DFT results

| formula | system | method | remark | net reaction energy with reactants and products at infinite separation [eV] |
|---|---|---|---|---|
| aminated monoclinic HfO2(001) surface with 3.8 NH2 and 3.8 OH groups per nm² (all in bridging sites) | reaction O-H* + MoO2Cl2 → O-MoO2Cl* + HCl at a full inhibitor layer of aniline (bound by aniline + NH2* → C6H6N* + NH3; 3.8 per nm²), 1.06 nm² cell | r²SCAN+rVV10 | not checked against measurements; other bonds change too; the slab has a lower form | 0.26 |